First-principles data

| compound | symmetry | case | functional | remark | result | experiment |
|---|---|---|---|---|---|---|
| rock-salt MgSe | Fm-3m | - | HSE06@PBE | - | calculated band gap 2.69 eV | MgSe (zinc blende, F-43m): band gap 4.05 eV (300 K) |
| BaCoNiAs₂ | I-4m2 | - | DFT-PBE | - | unit cell dimension a 4.024 Å; c 12.49 Å; crystallographic density D_x 6.650 g/cm^3; mean nearest-neighbour distance 2.571 Å; shortest interatomic distance 2.361 Å | - |
| MgCuAs | P4/nmm | - | DFT-PBE | - | mean density of states in a window of roughly ±0.4 eV centred on E_F 0.090 states/eV per atom | - |
| fluorite-type SrCl₂ | Fm-3m | (111)-oriented surface, film thickness 8.0 Å | PW91 | doubtful: it includes the strain energy of another functional's geometry | γ_surf 0.13 J/m2 | - |
| BaAg2S2 | P-3m1 | (11-20) surface, 8.8 Å film | PBE+D3 | - | E_vac − E_CBM 2.67 eV | - |
| CaCN2 | C2/m | neutral C vacancy, under -0.5% of biaxial strain in the (0001) plane, 32-atom cell, from the pure elements | WC | doubtful: it includes the strain energy of another functional's geometry | formation energy E_f 3.00 eV | - |
| AgAlS₂ | P3m1 | - | DFT-PBEsol | - | E_f -0.74 eV per atom | - |
| Ti₂TaVSi₄ | Pmm2 | neutral silicon-on-titanium antisite defect (Si(Ti)) (next to 8 Si and 4 V), 32-atom host supercell | DFT-PBE | - | mean outward displacement of first-shell atoms from the defect site -0.008 Å; largest displacement of a host atom 0.178 Å | - |
| Ti₈CN₃ | Cmmm | (100)-oriented surface, film thickness 3.5 Å | DFT-r2SCAN | doubtful: it includes the strain energy of another functional's geometry | γ_surf 2.55 J/m2 | - |
| B2 HfOs | - | (110)-oriented surface, film thickness 6.8 Å | DFT-PBE | - | calculated band gap 0.00 eV | - |
| Ge₃Si₃N₈ | P-6 | neutral hydrogen interstitial (Hᵢ), 28-site supercell, all Δμ = 0 relative to the elemental phases | DFT-PBE | - | formation energy E_f 2.88 eV | - |
| NiSi₂ | Fm-3m | (111)-oriented surface, film thickness 6.3 Å | WC | - | mean density of states in a window of roughly ±0.2 eV centred on E_F 0.448 states/eV per atom | - |
| SnGe₂CSi₈ | Cm | - | DFT (LDA) | doubtful: it includes the strain energy of another functional's geometry | E_f 0.21 eV per atom | - |
| InGa₃N₄ | P3m1 | iron-on-gallium substitution (FeGa) (site 3 of 3), 1 of 12 replaced | DFT-PBE | doubtful: it includes the strain energy of another functional's geometry | substitution energy 1.84 eV | - |
| CsTlP₂S₆ | Imm2 | - | MACE-MPA-0 (machine-learned potential) | - | volume 30.5 Å3/atom | - |
| Re₃Te₂Se₂Br | P-1 | - | DFT-PBE | - | harmonic average of the effective mass of holes over crystal directions 0.511 mₑ | - |
| In₃GaAlSb₅ | R3m | lead-on-indium substitution (PbIn) (site 2 of 3), 1 of 12 replaced | DFT (LDA) | doubtful: it includes the strain energy of another functional's geometry | substitution energy 0.94 eV | - |
| As₂Te₃ | C2/m | two-dimensional crystal, 2 ML | PBE+D3(BJ) | - | E_vac − E_VBM 4.72 eV | - |
| Mg₃ZnO₄ | Amm2 | - | DFT-PBE | - | static dielectric constant ε_0 6.5 | - |
| HgS | - | (110)-oriented film, ca. 12 Å thick | HSE06@PBE | - | calculated smallest valence-to-conduction band gap at the same k-point 1.147 eV | - |
| Pb₂ZrTiO₆ | I4mm | - | SevenNet-0 (machine-learned potential) | - | E_f -2.40 eV per atom | - |
| Mn₂AuAl | Pmmm | (110)-oriented surface, film thickness 6.7 Å | DFT-PBEsol | - | net magnetization 1.73 Bohr magnetons per atom | - |
| MoSTe | P6₃mc | tungsten-on-molybdenum substitution (WMo), 1 of 8 replaced | PBE+D3(BJ) | - | calculated max. energy gap near E_F 0.385 eV; calculated energy of the lowest unoccupied state relative to the highest occupied state 0.385 eV | - |
| VNbO₄ | P2₁/c | (010)-oriented surface, film thickness 7.1 Å | r2SCAN+D3(BJ) | doubtful: it includes the strain energy of another functional's geometry | γ_surf 1.43 J/m2 | - |